Calculated properties

## copper (Fm-3m, No. 225), +3% uniaxial strain parallel to [001]
DFT (PBEsol) results
electronic DOS in a window of about ±0.2 eV centered on the Fermi energy: 0.300 states/eV per atom
avg. Fermi velocity v_F: 10.89 10⁵ m/s
energy relative to the unstrained structure: 2.966 meV/atom
longitudinal stress in uniaxial tension (+) or compression (−): 2.893 GPa

## C10H8I2N2Pt (C2/c), at 6 GPa
HSE06+D3(BJ) results
theoretical bandgap: 2.11 eV